Simulation summary

At the r2SCAN+D3(BJ) level, a neutral F interstitial in Mg5VO6 (C2/m) (36-atom cell, from the pure elements) shows a formation energy of 0.13 eV.

According to GGA-PBEsol, Al6Sb5As (No. 189) has a K0 of 69 GPa.

At the HSE level, a neutral ruthenium monovacancy (V_Ru) in RuCo2Ni intermetallic (No. 123) (32-atom cell) shows a total magnetic moment per cell of 54.15 Bohr magnetons and a highest spin moment of any atom of 2.252 Bohr magnetons.

According to DFT-LDA, the (001) surface of CuMoO4-III (P-1) (17.4 Å film) (remark: not the ground state; doubtful: it includes the strain energy of another functional's geometry) has a surface energy γ of 0.82 J m⁻².

At the r²SCAN level, zinc at the indium position (Zn_In) in Zr4InN2 (zirconium indium nitride) (No. 63) (1 in 4) shows an energy of substitution of -0.24 eV.

According to sX-LDA, GeHfO3(11-20) (No. 160) (11.5 Å film) has a computed energy gap of 3.46 eV.

According to DFT-LDA, RbCaF3 (P4/mbm) has a GH of 30.32 GPa, a Hill-averaged Young's modulus of 78.51 GPa, a single-crystal elastic constant C11 of 88.78 GPa, a single-crystal elastic constant C12 of 48.97 GPa and a single-crystal elastic constant C13 of 39.48 GPa. In experiments on RbCaF3 (cubic perovskite, Pm-3m), the shear modulus is 27.28 GPa (298 K, Hill average of measured single-crystal elastic constants, ultrasonic pulse).

At the DFT-LDA level, a 2D sheet of N2S3Cl2 (No. 4) (1 layer) shows a computed energy gap of 1.73 eV.

At the GGA-PBEsol level, a thin film exposing the (0001) face of Co2AlGe2 (cobalt aluminum germanide) (about 9 Å thick (on the ordered crystal's own axes), with Sn for the outermost Ge) shows an average nearest-neighbour interatomic distance of 2.410 Å, a distance between the outermost atomic planes of 8.431 Å and a nearest-neighbour distance from a substitution site to the rest of the slab of 2.577 Å.

According to GW (G₀W₀@r2SCAN), a neutral gallium monovacancy (V_Ga) in BaSrGa4O8 (barium strontium gallium oxide) (No. 44) (28-atom cell) has a computed largest Eg near the Fermi energy of 2.648 eV and a computed energy separation between the highest filled and lowest empty states of 1.611 eV.

At the r²SCAN level, SrZnGa2Sn intermetallic (No. 44) shows a volume of 22.7 Å³ per atom.

According to r²SCAN, Li substituting for Ti in TiS3 (P21/m) (1 in 8) (remark: doubtful: it includes the strain energy of another functional's geometry) has an energy of substitution of 4.28 eV.

At the r2SCAN+rVV10 level, neutral hydrogen at an interstitial site (H_i) in Ba4Ni intermetallic (No. 43) (30-atom cell, Ni-rich) (remark: doubtful: it includes the strain energy of another functional's geometry) shows a formation energy of -0.73 eV.

At the DFT-LDA level, the (10-10) surface of Y3RuIn3Ge2 (yttrium ruthenium indium germanide) (No. 189) (12.5 Å film) shows an electronic DOS in a window of about ±0.2 eV centered on the Fermi energy of 0.589 states/eV per atom.

At the r2SCAN+D3(BJ) level, VSn3SSe7 (No. 6) shows an average spacing between adjacent layers of 6.117 Å.

According to HSE, BaScAuTe3 (barium scandium gold telluride) (No. 63) has a computed Eg (direct) of 1.051 eV and an orientationally averaged effective hole mass (harmonic average) of 0.267 m_e.

At the HSE level, the (0 1 0) surface of YbBr2 (ytterbium bromide) (No. 58) (13.5 Å film) (remark: 4f levels left out) shows a computed Eg (direct) of 5.673 eV.

According to HSE, gold at the tantalum position (Au_Ta) in M-type GdTaO4 (No. 15) (1 in 4) (remark: doubtful) has a computed largest Eg near the Fermi energy of 2.897 eV.

At the r²SCAN level, Nb2WCN2(11-20) (No. 187) (7.3 Å film) shows an electronic DOS in a window of about ±0.2 eV centered on the Fermi energy of 0.512 states/eV per atom.

At the HSE level, the (0 0 1) surface of YScIr intermetallic (No. 62) (12.8 Å film) shows an electronic DOS in a window of about ±0.2 eV centered on the Fermi energy of 0.696 states/eV per atom.

At the HSE level, the (10-10) surface of MgPd3Au3 intermetallic (No. 176) (12.8 Å film) shows an electronic DOS in a window of about ±0.2 eV centered on the Fermi energy of 0.196 states/eV per atom.

At the MACE-MPA-0+D3(BJ) (machine-learned potential) level, Sb2GeO5 (Cmc21) shows a GH of 27.83 GPa, a Hill-averaged Young's modulus of 72.09 GPa, a largest normal-mode wavenumber at the simulation cell's Brillouin-zone center of 800.7 cm^-1, a Voigt-Reuss-Hill Poisson ratio ν_VRH of 0.295, a speed of sound (longitudinal, polycrystalline) of 4.102 km/s and a vt (polycrystal) of 2.212 km/s.

According to GGA-PBEsol, the (0 1 0) surface of PtPdSi2 (platinum palladium silicide) (No. 11) (5.3 Å film) has a computed energy gap of 0.00 eV.

According to HSE12, Cs2IrCl4Br2(1 0 0) (No. 139) (7.4 Å film) has a net magnetization of 0.11 μ_B/atom.